Calculated properties

| Crystal | Symmetry | Case | Theory | Work function [eV] |
|---|---|---|---|---|
| (11-20) SrPdSb surface | No. 187 | 11.3 Å film | optB86b-vdW | 4.0 |
| (101) U₂N₂Te surface | No. 139 | 7.3 Å film | PBEsol+SOC | 2.3 |
| ZrTa2C3 | I4/mmm | (001) surface, 13.5 Å film | DFT-r2SCAN | 3.7 |
| (0001) Ga₃Bi surface | No. 194 | 11.5 Å film | DFT (LDA) | 4.4 |